First-principles data

CrCu<sub>63</sub> (#225) was studied in r2SCAN, where its net magnetization equals 0.07 μB per atom.
KSc<sub>4</sub>S<sub>6</sub> (#63) was studied in r2SCAN+rVV10, where its net magnetization equals 0.00 μB per atom.
LuAuAl (#189) was studied in r2SCAN, where its net magnetization equals 0.00 μB per atom.
Within r2SCAN+rVV10, Sc<sub>3</sub>CuO (#167) is found to have a net magnetization of 0.00 μB per atom.
Ni<sub>4</sub>GeAs (#62) was studied in r2SCAN, where its net magnetization equals 0.00 μB per atom.
Within r2SCAN+rVV10, Rb2MgI4 (I4/mmm) is found to have a net magnetization of 0.00 μB per atom.
bismuth(III) telluride (#62) was studied in HSE06+D3, where its net magnetization equals 0.00 μB per atom.
Within r2SCAN, Ag<sub>4</sub>VO<sub>4</sub> (#82) is found to have a net magnetization of 0.00 μB per atom.
Within r2SCAN+rVV10, ThSiTe (#139) is found to have a net magnetization of 0.00 μB per atom.
pyrochlore Y2Ti2O7 (Fd-3m) was studied in r2SCAN+rVV10, where its net magnetization equals 0.00 μB per atom.
Sc<sub>3</sub>InS (#62) was studied in r2SCAN+rVV10, where its net magnetization equals 0.00 μB per atom.
VTe4 (P4/mcc) was studied in r2SCAN+rVV10, where its net magnetization equals 0.00 μB per atom.
Within r2SCAN, LiMgAg<sub>3</sub> (#11) is found to have a net magnetization of 0.00 μB per atom.
Within r2SCAN+U, Ca<sub>3</sub>Cr<sub>2</sub>Ti<sub>3</sub>O<sub>12</sub> (#230) (remark: the magnetic order is undecided) is found to have a net magnetization of 0.07 μB per atom.
CaAl<sub>3</sub> (#194) was studied in r2SCAN, where its net magnetization equals 0.00 μB per atom.
Within r2SCAN, Co<sub>5</sub>Ru<sub>11</sub> (#123) is found to have a net magnetization of 1.48 μB per atom.